DFT results

compound; space group; lab value; functional; computed band gap [eV]
Sr3IrZn3; C2/m, #12; -; r2SCAN; 0.00
BaSn2Cl6; P2_1/c, #14; -; HSE06+D3; 4.36
BaZn3ScGaO7; P6_3mc, #186; -; HSE06; 4.15
ordered Mg0.75Cd0.25Se; P-43m, #215; -; HSE06; 3.03
As2TeSe2; C2/m, #12; "As2TeSe2 (amorphous): optical gap = 1.0 eV (298 K, glass; edge at 15% transmission, 0.178 cm thick (absorption about 8 cm-1), optical transmission)"; DD-r2SCANH with spin-orbit coupling; 0.85
CdZnPb2As4; I-4, #82; -; HSE06; 0.00
Sr2AgO3; Immm, #71; -; r2SCANh; 0.78
KMnF4; P21/c; -; HSE06; 3.99
stannite CuZn2GaSe4; -; -; r2SCAN+rVV10; 1.04
Ba7MgNb16O48; Fmm2, #42; -; r2SCANh; 3.59
Bi3SbS6; P2_1/m, #11; -; G0W0 with spin-orbit coupling; 1.30
Na3ReN3; P21/c; -; an optimally tuned hybrid with spin-orbit coupling; 3.52